Calculated properties

compound, case, functional, remark, (0/-1) charge transition level above the VBM of Al0.25Ga0.75N [eV]
interstitial hydrogen near the interfaces of SiO2 with the two polar faces of Al0.25Ga0.75N, "3.6 Å into amorphous SiO2 from interface 1 (metal-polar Al0.25Ga0.75N(0001)/SiO2), bonded to 1 O at charge +1 and to 1 Si at charge -1", DFT-r2SCAN, one site in one model; a metastable level in HSE06; the defect moves or rebonds away from this site; not converged with the cell's size; the same calculation in HSE06 missed its lab check, 0.86